SnZrO4 in P2/c, temperature: 300 / r2SCAN / r2SCAN-BTE phonon thermal conductivity at room temperature, maximised over all directions: 14.40 W/(m K) / mean κ_lat at room temperature with no phonon–isotope scattering (r2SCAN phonon BTE): 12.96 W/(m K) / Γ_4ph/Γ_total of heat-carrying phonons at room temperature (r2SCAN, BTE): 2.8 % / phonon mean free path at 50% cumulative lattice thermal conductivity at room temperature (BTE, r2SCAN): 50.1 nm / lattice contribution to the thermal conductivity along a at room temperature (Boltzmann transport, r2SCAN functional): 14.27 W/(m K) / κ_lat,b (300 K, BTE, r2SCAN): 10.25 W/(m K)
sphalerite (ZnS), temperature: 300 / r2SCAN / r2SCAN-BTE phonon thermal conductivity at room temperature, maximised over all directions: 35.99 W/(m K) / mean κ_lat at room temperature with no phonon–isotope scattering (r2SCAN phonon BTE): 40.53 W/(m K) / Γ_4ph/Γ_total of heat-carrying phonons at room temperature (r2SCAN, BTE): 18.6 % / phonon mean free path at 50% cumulative lattice thermal conductivity at room temperature (BTE, r2SCAN): 289.2 nm / lattice contribution to the thermal conductivity along a at room temperature (Boltzmann transport, r2SCAN functional): 35.99 W/(m K) / κ_lat,b (300 K, BTE, r2SCAN): 35.99 W/(m K) [observed: thermal conductivity 0.26 W/(cm K) (zincblende, 300 K)]